compound & space group & case & functional & remark & energy of substitution [eV] \\
\hline
AlCo$_2$Si$_2$ & No. 164 & antimony incorporated on the aluminum sublattice (SbAl), 1 in 6 & GGA-PBEsol & - & 2.30 \\
CsNbCl$_6$ (cesium hexachloroniobate(V)) & No. 166 & tantalum incorporated on the niobium sublattice (TaNb), 1 in 4 & r2SCAN+rVV10 & - & -0.53 \\
Al$_2$Co$_2$Ti & No. 160 & gold incorporated on the cobalt sublattice (AuCo) (next to 6 Al and 6 Co), 1 in 14 & MS0 & doubtful: it includes the strain energy of another functional's geometry & -0.62 \\
CaV4O10 & Pm & Ti substituting for V (site 2 of 4), 1 in 8 & r²SCAN & - & -1.35 \\